Calculated properties

compound & symmetry & functional & result \\
\hline
Y$_6$Sn$_2$AsTe$_3$ & No. 12 & r²SCAN+rVV10 & reflectivity at 450 nm 33 %; reflectivity at 550 nm 35 %; reflectivity at 633 nm 37 %; reflectivity at 650 nm 38 % \\
K2Cu2HgBr6 & C2/m & r²SCAN+rVV10 & abs(C$_Q$) for Cu 50.3 MHz; max. NQR freq. (Cu) 25.2 MHz \\
MgNi$_4$Zn & No. 216 & DFT (r2SCAN) & unscreened free-electron (Drude) plasma energy 4.87 eV; lowest plasmon energy 11.75 eV; Q$_{LSP}$ (−ε′/ε″) at 633 nm 0.52; absorptance averaged over the solar spectrum in the opaque limit 32 %; daylight transmission at 10 nm thickness 26 %; average imaginary part of the interband relative permittivity (800–2500 nm) 34 \\
Sc6C2NS3 & C2/m & DFT (r2SCAN) & average QTAIM atomic volume of Sc 9.7 Å^3; average QTAIM atomic volume of C 17.8 Å^3; average QTAIM atomic volume of N 16.0 Å^3; average QTAIM atomic volume of S 22.9 Å^3 \\